crystal, symmetry, case, functional, remark, result
Hf2WCr3, R-3m, -, optB86b-vdW, -, mean density of states in a window of roughly ±0.4 eV centred on EF 0.693 states/eV per atom
PbTiO3, C2/m, "(010) surface, 7.6 Å film", DFT (PBEsol), -, E_surf 0.52 J/m2
InAl3P2Sb2, Cmm2, -, hybrid DFT (HSE06), -, a-axis lattice constant 8.321 angstrom; b-axis lattice constant 8.382 angstrom; cell length c 5.928 angstrom
LaYGeSe, R3m, -, PET-MAD-S 1.6 (machine-learned potential), -, softest optical mode frequency at q = 0 (negative if unstable) 100.6 cm-1
YPdGe2, C2/m, "Ni on the Pd site (Ni_Pd), sublattice concentration 1/8", r²SCAN+rVV10, "doubtful: the cells may differ in a second way, such as a distortion that only some of them made, so their differences needn't come from the stated change", mean density of states in a window of roughly ±0.4 eV centred on EF 0.312 states/eV per atom
CsPbTlBr6, P312, "(11-20) surface plane, 15.1 Å thin film", DFT (r2SCAN), -, ionization potential (IP) 6.92 eV
Ag2Cu5, I4/mmm, "(001) surface plane, 11.9 Å thin film", DFT (r2SCAN), -, E_surf 0.99 J/m2
stannite Cu2HgSnSe4, I-42m, "Si substituting for Sn, 1 in 5", PET-OMat-S (machine-learned potential), -, substitutional energy 0.04 eV
Ba2Ag6As5, I4/mmm, "(101) surface, 13.4 Å film", BEEF-vdW, doubtful: it includes the strain energy of another functional's geometry, E_surf 0.59 J/m2
LaNiCuGa, R3m, "(11-20) surface plane, 6.3 Å thin film", HSE12s, -, theoretical bandgap 0.00 eV
double perovskite La2NiRuO6, -, "(010) surface plane, 11.3 Å thin film", hybrid DFT (HSE06), -, largest local magnetic moment (spin contribution) 1.731 μB
Rb2CoS2, Ibam, -, hybrid DFT (HSE06), not the ground state, a-axis lattice constant 7.014 angstrom; b-axis lattice constant 13.19 angstrom; cell length c 6.302 angstrom
BeGePAs, Cc, "neutral Ge-on-As antisite, 40-atom cell, from the pure elements", PBEsol+D3, doubtful: it includes the strain energy of another functional's geometry, E_f 1.16 eV
HfTa3Sb4, R3, -, DFT (PBEsol), -, mean atomic volume 19.9 Å³ per atom
TiW3, Fm-3m, -, mBEEF, doubtful: it includes the strain energy of another functional's geometry, formation energy from the elements -0.06 eV atom⁻¹
Ta6NbMo, Cmmm, "neutral C interstitial, 32-atom cell, from the pure elements", DFT (r2SCAN), -, E_f -1.29 eV